Calculated properties

We ran RPBE on V_Ge[0] (site 2 of 3) in ordered Ge₁.₅Si₁.₅N₄ (Pm) (28-atom supercell, referenced to the pure elements) (remark: doubtful: it includes the strain energy of another functional's geometry) and found that its E_f is 7.86 eV. We ran PET-MAD-S 1.6+D3(BJ) (machine-learned potential) on HfZrCl8 (P2) and found that its average volume per atom is 27.3 Å³ per atom. When the (11-20) surface of TaVN2 (P-6m2) (7.2 Å film) is calculated with DFT-PBE, the average DOS within approximately ±0.2 eV of the Fermi level is 0.681 states/eV per atom. We ran PBEsol+D3(BJ) on the (11-20) surface of wurtzite InAs (P63mc) (4.3 Å film) and found that its ionisation energy is 5.35 eV. Experimentally, InAs (F-43m) has an ionisation energy of 5.3 eV (photoemission threshold).